{"compound": "Al2AsP", "space_group": "P-4m2, tetragonal", "system": "+3% uniaxial strain parallel to [001]", "method": "PBE", "atomic volume [Å³ per atom]": 22.6}
{"compound": "TiMo2Si6", "space_group": "C222, orthorhombic", "method": "PBE", "formation energy per atom [eV atom⁻¹]": -0.47}
{"compound": "Ta2Hf2CN3", "space_group": "P-6m2, hexagonal", "method": "PET-OMAD-S (machine-learned potential)", "bulk modulus K [GPa]": 282}
{"compound": "MoS2", "system": "sheet", "method": "CHGNet 0.3.0 (machine-learned potential)", "average in-plane Young's modulus Y2D [N/m]": 75.50}
{"compound": "Cu3AsS4", "space_group": "Pmn21", "system": "-0.75% biaxial strain in the (001) plane", "method": "PBEsol", "E(ε) − E(0) [meV atom⁻¹]": 1.189, "average in-plane stress (tensile positive) [GPa]": -1.289}
{"compound": "InGaSb2N4", "space_group": "P3m1", "method": "PET-OMAD-S (machine-learned potential)", "remark": "without LO-TO splitting", "highest optical phonon frequency at Γ [cm⁻¹]": 631}
{"compound": "Sn3Se5S", "system": "nanosheet, under an in-plane biaxial strain of +1%", "method": "PBE", "remark": "doubtful", "IP [eV]": 6.26}
{"compound": "AlBN2", "space_group": "Pmm2, orthorhombic", "system": "under 1 GPa pressure", "method": "r²SCAN+D3(BJ)", "calculated band gap Eg [eV]": 2.96}
{"compound": "InNbO2S2", "space_group": "P21, monoclinic", "system": "(001)-plane biaxial strain: -0.8%", "method": "HSE06@PBE", "calculated Eg (direct) [eV]": 2.945}
{"compound": "MgHgSeTe", "space_group": "R3m, rhombohedral", "system": "-4.5% uniaxial strain parallel to [1-100]", "method": "PBEsol", "lattice parameter along the a axis [Å]": 4.316, "lattice parameter c [Å]": 21.65, "density ρ [g/cm^3]": 5.961, "⟨dNN⟩ [Å]": 2.655, "d_min(Mg–first shell) [Å]": 2.596, "maximum first-shell Mg–neighbour separation r_max [Å]": 2.810}
{"compound": "Ru3Co5", "space_group": "Pmm2, orthorhombic", "system": "(010)-plane biaxial strain: +3%", "method": "LDA", "atomic volume [Å³ per atom]": 11.5}
{"compound": "Cd2NiWO6", "space_group": "R-3, rhombohedral", "method": "r2SCAN", "net magnetic moment μ [μB per atom]": 0.00}